Computed values

- brookite TiO2 (space group Pbca): hybrid DFT (HSE06) calculated electronic band gap 3.80 eV; vs measured: band gap 3.2 eV (brookite, approximate)